Computed values

compound & symmetry & case & theory & remark & result \\
\hline
a free-standing (111) film of 5 cation layers cut from cubic P-43m ZrO2 & - & at -1.5% biaxial strain, bare, held to its symmetry & LDA on r2SCAN+rVV10 geometries & not checked against measurements; keeps its phase only while its symmetry is held & γ$_{surf}$ (mean of both faces, relative to the equally strained crystal) 1.25 J/m²; total energy referenced to the zero-strain bulk monoclinic phase (space group P21/c) 401.4 meV per cation; vacuum level step across the film (positive-polarization side minus negative-polarization side) -0.07 eV \\
InP(110) slab, initially bare, with F surface coverage of 2.7 atoms per square nanometre & - & reaction HF(g) → F(surface) + 1/2 H2(g), surface unit cell of 1.47 nm² & rev-vdW-DF2//r2SCAN+rVV10 & r2SCAN+rVV10 missed its lab check on metals; a rebuilt layer, which a real surface needn't reach & integral reaction energy at this coverage, averaged from zero coverage -0.63 eV \\
wurtzite AlN & P63mc & vacancy of Al, in its lowest form at each charge & HSE06 & not checked against measurements & minimum eigenvalue of the elastic dipole tensor P(q = -2), electron chemical potential at the VBM (positive for a defect that expands the host) -5.6 eV; intermediate principal component of the defect elastic dipole in charge state -2, Fermi energy at the valence-band maximum, positive for a defect that expands the host 14.1 eV; P$_1$ in the -2 charge state for E$_F$ = E$_v$ (elastic dipole principal values ordered P$_1$ ≥ P$_2$ ≥ P$_3$, positive for dilatation of the crystal) 16.9 eV \\
TiAl$_3$ & I4/mmm, No. 139 & B trapped at a vacancy of Al, lowest-energy Al site & r2SCAN+rVV10 on rescaled r2SCAN geometries & not checked against measurements & log₁₀(N$_{vac}$/N$_{host}$) for a trapped B fraction of 0.5 at T = 100 °C -26.4; log₁₀(N$_{vac}$/N$_{host}$) for a trapped B fraction of 0.5 at T = 400 °C -15.2; log₁₀(N$_{vac}$/N$_{host}$) for a trapped B fraction of 0.5 at T = 800 °C -10.0 \\
gas-phase reaction BiH2(OH) → BiH + H2O & - & - & ωB97M(2)//PBE0-D3(BJ) & not checked against measurements; spin-orbit coupling is treated only roughly & ΔrH(298 K) -5.8 kJ mol⁻¹ \\
Ge(100)-(2×1) with H-Ge-Ge-H surface dimers (one H per dimer atom) & - & reaction Ge-H* + Ge2H6 → Ge-GeH3* + GeH4, 1.28 nm² surface unit cell & r2SCAN+rVV10 & not checked against measurements & ΔE$_{rxn}$ (separated reactants → adsorbed products) -0.44 eV; net reaction energy with reactants and products at infinite separation -0.28 eV; desorption energy E$_{des}$ of the gas-phase product 0.16 eV \\
amorphous SiO2 with 4.1 OH per nm² & - & reaction O-H* + Ru(tmm)(CO)3 → O-Ru(CO)3(tmm·H)* (Ru(tmm)(CO)3 = tricarbonyl(trimethylenemethane)ruthenium) at a full inhibitor layer of pivalic acid (bound by tBuCOOH + OH* → C5H9O2* + H2O; 2.8 per nm²), less one molecule per cell,, 1.45 nm² cell & r2SCAN+rVV10 & an unconfirmed saddle; one patch of a glass that a learned potential made; the slab has a lower form & atoms-in-molecules (AIM) charge of the reacting O atom at the transition state -1.51 e; atoms-in-molecules (AIM) charge of the reacting H atom at the transition state 0.31 e; atoms-in-molecules (AIM) charge of the reacting Ru atom at the transition state 0.98 e; atoms-in-molecules (AIM) charge of the reacting C atom at the transition state -0.20 e \\
IrO$_2$ & P4$_2$/mnm, No. 136 & W$_{Ir}$ & r2SCAN & - & Bader charge on W 3.02 e; magnetic moment on the W atom 0.0 μB; trace of the relaxation volume tensor 2.7 Å^3; minimum W-O distance 1.93 Å \\
wurtzite Al$_{0.67}$Sc$_{0.33}$N(0001) capacitor with short-circuited Pt(111) electrodes & - & single-domain film of 6 cation layers, minority cations ordered in zigzag chains, sharp interfaces, fcc Pt electrodes strained to the film lattice & r2SCAN+rVV10 & not checked against measurements & average out-of-plane polar displacement of cations relative to anions in the bulk 0.50 Å \\
Ti vacancy on Al/Ti-terminated L10 TiAl(101) & - & ideal bulk termination & RPBE & the same calculation in r2SCAN missed its lab check on pure metals' adatoms; a lower path may exist; uses lower magnetic states in which it wasn't relaxed & barrier height for migration crosswise to [010] 2.68 eV; Q$_⊥$ (E$_f$ + E$_m$) for diffusion perpendicular to [010], stoichiometric crystal at 300 °C 3.55 eV \\
NbBr$_4$ surface species on a NbSi$_2$(10-12) slab with silicon termination & - & - & RPBE//rev-vdW-DF2 & the same calculation in rev-vdW-DF2 missed its lab check & adsorption energy, with more negative values meaning stronger binding -1.64 eV; formation energy relative to Nb(s), HBr(g) and H$_2$(g) -4.36 eV \\
dipolar dissociation (DD) channel e⁻ + WF$_4$ → F⁻ + [WF$_3$]⁺ + e⁻ (gas phase) & - & - & CCSD(T)//ωB97X-D3(BJ) & not checked against measurements; a ground state's spin is unsure & 0 K thermochemical limit for the reaction 10.62 eV \\
NiAl & Pm-3m & Ga migration by the vacancy mechanism, on Al's site, paired with a vacancy of Al, rich limits set by the pure elements or spontaneous vacancies, ignoring other compounds & optB86b-vdW on r2SCAN geometries & the same calculation in r2SCAN missed its lab check; an upper bound; diffusion in real samples may be far faster & E$_a$ for diffusion, equilibrium c$_v$, Ni-rich 2.53 eV; E$_a$ for diffusion, equilibrium c$_v$, Al-rich 3.59 eV \\
monocation [Ni(CHN$_4$)(H$_2$O)$_5$]⁺ in water solution & - & octahedral, triplet, ligand bound by 1 ring N; ligand, in any protonation state: tetrazolate & B3LYP-D4/C-PCM with no outer waters & - & largest harmonic wavenumber 3822 cm^-1 \\
gas-phase reaction BeMe2 → BeMe + Me & - & - & PBE0-D3(BJ) & not checked against measurements & bond-breaking enthalpy at 298 K 377.6 kJ mol⁻¹; ΔS$_{rxn}$ at 298 K and 1 bar 142 J/(mol K) \\
gas-phase reaction MoOF4 + cyclo[CH2SiH2CH2SiH2] → MoO(CH2SiH2CH2SiH2F)F3 & - & second reactant: a molecular model of a carbosilane ring of two Si; surface modeled: a low-k organosilicate & transition-state theory with Eckart tunneling on ωB97M-V//ωB97X-D3(BJ) (ωB97X-V for some structures) & not checked against measurements & decadic logarithm of the fraction of reactive collisions in the infinite-pressure limit at 100 °C -17.3; decadic logarithm of the fraction of reactive collisions in the infinite-pressure limit at 200 °C -14.7; decadic logarithm of the fraction of reactive collisions in the infinite-pressure limit at 300 °C -13.0; decadic logarithm of the fraction of reactive collisions in the infinite-pressure limit at 400 °C -11.8 \\
HCO adsorbed on Al/Ir-terminated IrAl(110) & - & - & optB88-vdW//rev-vdW-DF2 & the same calculation in rev-vdW-DF2 missed its lab check & formation energy referenced to gas-phase CH$_4$, H$_2$O and H$_2$ 0.98 eV \\
silicon (100) surface in the 2×1 reconstruction with one chlorine atom bonded to each dimer atom & - & N atom (in C8H24N4Zr; bonded to 2 C and Zr, and to Si of the surface) of reacted Zr(NMe2)4 (split into C6H18ClN3Zr (with Cl from the slab, with no bond to the surface) and C2H6N (on Si)), adsorbed at a surface density of 0.85 × 10¹⁴ per cm² & r2SCAN+rVV10 & other products may be lower & minimum bond distance r$_{min}$(N–C) 1.47 Å; distance from N to its farthest bonded C neighbor 1.48 Å; bonded N–Zr distance 2.67 Å; distance from adsorbate N to the bonded surface Si atom 1.82 Å; vertical distance above the highest heavy atom of the adsorbate-free surface -0.2 Å \\
hydrogen-covered Si(001)-(2×1) surface, apart from the reaction site, with one germanium atom in the nearest equivalent top-layer site that has no bond to the reaction site & - & reaction Ge2H6(g) → GeH3* + GeH3* (dissociative adsorption) at the two atoms of one dimer (bare Si and bare Si), surface cell area 2.36 nm² & r2SCAN+rVV10 & - & interatomic distance of the shorter of the two new Ge-Si bonds after the reaction 2.37 Å; newly formed Ge-Si bond length in the product (longer of two) 2.37 Å \\
vacuum-separated HfO$_2$ (111) slab containing 5 cation planes and constructed from the non-centrosymmetric orthorhombic structure (space group Pca2_1) & - & polar c axis, 2 NH substituting for O per face in a 45 Å² surface cell & r2SCAN on r2SCAN+rVV10 geometries & not checked against measurements; includes the effect of the field from its faces' net charge & slab excess energy over the bulk crystal and isolated NH$_3$ and H$_2$O at 0 K, divided by the combined area of both faces 2.181 J/m²; E$_{form}$ referenced to monoclinic P21/c bulk and free molecular NH$_3$ and H$_2$O at 0 K 673.2 meV per cation; energy of reaction of the bare film with NH$_3$ to release H$_2$O, per O replaced by NH (exothermic if negative) 0.952 eV \\
Al$_3$Zr & Pm-3m, No. 221 & V$_{Zr}$ & PBEsol + dilute-defect thermodynamics & not checked against measurements & low-temperature effective formation energy at exact stoichiometry 0.67 eV \\
binding of the C$_5$H$_{10}$NO$_2$S⁻ anion to [Ni(H$_2$O)$_6$]²⁺ yielding [Ni(C$_5$H$_{10}$NO$_2$S)(H$_2$O)$_3$]⁺ + 3 H$_2$O in water & - & ligand, in any protonation state: L-methioninate & PBE0-D3(BJ)/SMD//B3LYP-D4 with no outer waters & the same calculation in ωB97M-V/SMD missed its lab check; the method's mean absolute error on like measurements is 8.8 log units & log10 of the stability constant at 25 °C 19.7 \\
HfCp(NH) adsorbed on Hf/N-terminated HfN(100) & - & - & rev-vdW-DF2 & the program warned about an electronic state & shortest adsorbate-to-substrate Hf–N bond distance 2.11 Å; shortest Hf_ads–Hf_surf distance 3.07 Å; shortest adsorbate-to-substrate C–Hf bond distance 2.86 Å; shortest adsorbate-to-substrate N–Hf bond distance 2.11 Å; longest Hf–C bond in the adsorbed species 2.55 Å; longest C-C bond length in the adsorbate 1.43 Å \\
formation of cyclo[C(CHC)CCCHCHCH]* and H* from cyclo[C(CHC)CHCCHCHCH]* on the Ru(0001) facet & - & - & rev-vdW-DF2 & this method missed its lab check & forward barrier E$_a$,fwd, referenced to the adsorbed reactant 0.87 eV \\
a-HfO$_2$-coated a-In$_2$O$_3$ & - & O atom (bonded to 4 In at 2.07 to 2.23 Å; 6.7 Å into the amorphous In2O3 from the interface) in a stack & HSE06 & one small model of the interface & O IAO charge (ground state) -0.81 e \\
polar Pca2₁ HfO$_2$ with cation-site Ta and anion-site N fractions of 6.25% and 3.12% respectively & - & σ = 0, one Hf$_{30}$Ta$_2$O$_{62}$N$_2$ SQS supercell, coherent polarization reversal with polar/spacer layer exchange & r2SCAN+rVV10 & this method missed its lab check; real films switch at far lower fields & intrinsic coercive field from the maximum slope of the switching path, forward 14.1 MV/cm; intrinsic coercive field from the maximum slope of the switching path, backward 14.0 MV/cm \\
Pca2₁ Hf$_{0.5}$Zr$_{0.5}$O$_2$ with 6.25% Yb on cation sites, compensated by vacancies on 1.56% of O sites & - & unstressed, one Hf$_{15}$Zr$_{15}$Yb$_2$O$_{63}$ special quasi-random structure, single-domain, long axis labelled 1, positive 3 along the polarization relative to the fluorite parent phase & r2SCAN & not checked against measurements & elastic stiffness C$_{44}$ 85 GPa; elastic stiffness C$_{55}$ 78 GPa; elastic stiffness C$_{66}$ 115 GPa \\
Pca2₁ ZrO$_2$ with 6.25% Y on cation sites, compensated by vacancies on 1.56% of O sites & - & (001)-oriented film at +2% epitaxial strain, biaxial, one Zr$_{30}$Y$_2$O$_{63}$ special quasirandom structure, uniform switching through the t-phase & LDA & not checked against measurements; the tetragonal structure is no minimum here, so the path may pass by others & switching barrier E$_b$ 34.6 meV per formula unit; reaction energy of polarization switching, E$_{final}$ − E$_{initial}$, without dopant rearrangement 11.5 meV per formula unit; c-axis spontaneous polarization, half the polarization change on switching 45.4 μC/cm² \\
gaseous Mg(NMe2)2 & - & name: bis(dimethylamido)magnesium & ωB97M-V//ωB97X-D3(BJ) & - & N(2p) character of the hole left by vertical ionisation 77 %; H(1s) character of the hole left by vertical ionisation 19 %; √⟨r²⟩ of the orbital emptied upon vertical ionization 1.5 Å \\
amorphous InGaZnO4 & - & O atom (neighbours Zn at 1.93 Å (which has 4 O), Zn at 2.04 Å (4 O), Zn at 2.09 Å (5 O), In at 2.13 Å (5 O); 2.58 Å from the defect) at an O vacancy holding one H (charge +1; as H on metal; the missing O was bonded to 2 In, 1 Ga and 1 Zn; nearest metals Ga at 2.0 Å, In at 2.3 Å, Zn at 2.3 Å, In at 2.4 Å and Zn at 3.3 Å) & LAK ΔSCF on r2SCAN geometries & not checked against measurements; a learned potential made the glass; without the cell's charged background, about 0.2 eV higher per unit of positive charge & O 1s core-level shift (CLS) from the mean O binding energy in the pristine film 0.40 eV \\
SiMe3(NEt2) adsorbed on bare Co(0001) & - & coverage 0.68 per nm², intact & r2SCAN+rVV10 & this method missed its lab check; at best metastable, as a reacted form is lower in r2SCAN+rVV10 & E$_{ad}$ (negative values indicate attraction to the surface) -1.01 eV \\
pristine Cu(111) & - & surface Cu atom (bonded to 9 Cu, and to C of the adsorbate; 0.1 Å above the adsorbate-free surface's top heavy atom; one of 2 alike) beside intact adsorbed CoCp(CO)2, adsorbed at a surface density of 1.14 × 10¹⁴ per cm² & r2SCAN on r2SCAN+rVV10 geometries & - & ground-state partial charge on Cu from Bader analysis 0.07 e; Bader charge on Cu in the core-hole state, including the charge of the hole 0.55 e; spread of the Cu 2p3/2 initial-state shifts across like atoms (highest minus lowest) 0.07 eV \\